Computed values

HSE06 hybrid DFT predicts that wurtzite Al0.67Sc0.33N with Mg on 18.8% of the cation sites and compensating vacancies on 6.25% of the N sites (stress-free, one quasi-random Al23Sc16Mg9N45 cell) (remark: the same calculation in r2SCAN+rVV10 missed its lab check) has an electromechanical coupling coefficient k_t² of 39.7 %.

r2SCAN+rVV10 gives wurtzite GaN with Y on 16.7% of the cation sites ((0001) film at +2% biaxial strain, one quasi-random Ga40Y8N48 cell) (remark: not checked against measurements) an electromechanical coupling coefficient k_t² of 9.0 %.

DFT-LDA predicts that w-AlN:(Be,O) with Be substituting 8.33% of cations and O substituting 8.33% of anions (stress-free, Al44Be4N44O4 SQS supercell, one configuration) (remark: the same calculation in r2SCAN+rVV10 missed its lab check) has an electromechanical coupling coefficient k_t² of 9.6 %.

DFT-LDA gives wurtzite-structure Al0.75Sc0.25N with 12.5% of its cation sites occupied by La (stress-free, Al30Sc12La6N48 SQS supercell, one configuration) (remark: the same calculation in r2SCAN+rVV10 missed its lab check) an electromechanical coupling coefficient k_t² of 17.0 %.

DFT-LDA gives wurtzite-type GaN with scandium on 41.7% of the cation sites, filling adjoining basal planes sequentially (no applied stress or strain, modeled with a Ga28Sc20N48 cell) (remark: not checked against measurements) an electromechanical coupling coefficient k_t² of 4.3 %.

r2SCAN+rVV10 gives wurtzite Al0.75Sc0.25N with substitutional Ca on 6.25% of cations, charge-compensated by N vacancies on 2.08% of the N sublattice (stress-free, Al33Sc12Ca3N47 SQS supercell, one configuration) (remark: this method missed its lab check) an electromechanical coupling coefficient k_t² of 20.2 %.

HSE06 hybrid DFT gives wurtzite Zn0.67Mg0.33O with Al on 8.33% of the cation sites and compensating vacancies on 4.17% of the cation sites (stress-free, one quasi-random Zn26Mg16Al4O48 cell) (remark: not checked against measurements) an electromechanical coupling coefficient k_t² of 16.1 %.

DFT-LDA gives (Ca, Ti)-codoped w-GaN with Ca on 16.7% and Ti on 16.7% of cation sites ((0001) layer biaxially strained by 0%, one Ga32Ca8Ti8N48 quasirandom cell, no configurational averaging) (remark: not checked against measurements) an electromechanical coupling coefficient k_t² of 5.1 %.

DFT-LDA predicts that wurtzite Al0.67Sc0.33N with P on 2.08% of the anion sites (stress-free, one quasi-random Al32Sc16PN47 cell) (remark: the same calculation in r2SCAN+rVV10 missed its lab check) has an electromechanical coupling coefficient k_t² of 23.5 %.

r2SCAN meta-GGA predicts that (B, La)-codoped w-AlN with B on 12.5% and La on 12.5% of cation sites (stress-free, Al36B6La6N48 SQS supercell, one configuration) (remark: the same calculation in r2SCAN+rVV10 missed its lab check) has an electromechanical coupling coefficient k_t² of 6.8 %.

HSE06 hybrid DFT predicts that wurtzite AlN with substitutional Be on 18.8% of cations, charge-compensated by N vacancies on 6.25% of the N sublattice (stress-free, Al39Be9N45 SQS supercell, one configuration) (remark: the same calculation in r2SCAN+rVV10 missed its lab check) has an electromechanical coupling coefficient k_t² of 7.0 %.

r2SCAN meta-GGA predicts that (Zn, Si)-codoped w-Al0.67Sc0.33N with Zn on 8.33% and Si on 8.33% of cation sites (stress-free, Al24Sc16Si4Zn4N48 SQS supercell, one configuration) (remark: the same calculation in r2SCAN+rVV10 missed its lab check) has an electromechanical coupling coefficient k_t² of 17.8 %.

r2SCAN meta-GGA gives Hf-doped wurtzite Zn0.67Mg0.33O with Hf on 2.08% of cation sites and charge-compensating vacancies on 2.08% of cation sites (stress-free, Zn30Mg16HfO48 SQS supercell, one configuration) (remark: not checked against measurements) an electromechanical coupling coefficient k_t² of 19.6 %.

r2SCAN+rVV10 predicts that (Zn, Zr)-codoped w-AlN with Zn on 8.33% and Zr on 8.33% of cation sites ((0001) layer biaxially strained by +1%, one Al40Zn4Zr4N48 quasirandom cell, no configurational averaging) (remark: this method missed its lab check) has an electromechanical coupling coefficient k_t² of 11.1 %.

r2SCAN meta-GGA gives wurtzite AlN with Ga on 12.5% of the cation sites and La on 12.5% of the cation sites (stress-free, one quasi-random Al36Ga6La6N48 cell) (remark: the same calculation in r2SCAN+rVV10 missed its lab check) an electromechanical coupling coefficient k_t² of 5.4 %.

DFT-LDA gives wurtzite-structure Al0.67Sc0.33N with 16.7% of its cation sites occupied by La ((0001) layer biaxially strained by +2%, one Al24Sc16La8N48 quasirandom cell, no configurational averaging) (remark: the same calculation in r2SCAN+rVV10 missed its lab check) an electromechanical coupling coefficient k_t² of 22.0 %.

r2SCAN+rVV10 predicts that wurtzite-structure GaN with 8.33% of its cation sites occupied by Sc ((0001) layer biaxially strained by +2%, one Ga44Sc4N48 quasirandom cell, no configurational averaging) (remark: not checked against measurements) has an electromechanical coupling coefficient k_t² of 5.3 %.

HSE06 hybrid DFT gives wurtzite-structure GaN with 8.33% of its cation sites occupied by Sc (stress-free, Ga44Sc4N48 SQS supercell, one configuration) (remark: not checked against measurements) an electromechanical coupling coefficient k_t² of 2.7 %.

HSE06 hybrid DFT predicts that (Zn, Hf)-codoped w-Al0.75Sc0.25N with Zn on 4.17% and Hf on 4.17% of cation sites (stress-free, Al32Sc12Hf2Zn2N48 SQS supercell, one configuration) (remark: the same calculation in r2SCAN+rVV10 missed its lab check) has an electromechanical coupling coefficient k_t² of 17.8 %.

DFT (PBEsol) predicts that wurtzite AlN with Mg on 16.7% of the cation sites and Zr on 16.7% of the cation sites (stress-free, one quasi-random Al32Mg8Zr8N48 cell) (remark: the same calculation in r2SCAN+rVV10 missed its lab check) has an electromechanical coupling coefficient k_t² of 19.7 %.

DFT (PBEsol) gives (Zn, Hf)-codoped w-GaN with Zn on 16.7% and Hf on 16.7% of cation sites ((0001) layer biaxially strained by 0%, one Ga32Zn8Hf8N48 quasirandom cell, no configurational averaging) (remark: not checked against measurements) an electromechanical coupling coefficient k_t² of 7.0 %.

DFT-LDA predicts that wurtzite AlN with Ga on 12.5% of the cation sites and Gd on 12.5% of the cation sites (stress-free, one quasi-random Al36Ga6Gd6N48 cell) (remark: the same calculation in r2SCAN+rVV10 missed its lab check) has an electromechanical coupling coefficient k_t² of 8.1 %.

DFT (PBEsol) gives (Li, Ta)-codoped w-GaN with Li on 8.33% and Ta on 8.33% of cation sites (stress-free, Ga40Li4Ta4N48 SQS supercell, one configuration) (remark: not checked against measurements) an electromechanical coupling coefficient k_t² of 1.8 %.

DFT (PBEsol) predicts that wurtzite-structure GaN with 50% of its cation sites occupied by Sc ((0001) layer biaxially strained by +2%, one Ga24Sc24N48 quasirandom cell, no configurational averaging) (remark: not checked against measurements) has an electromechanical coupling coefficient k_t² of 41.4 %.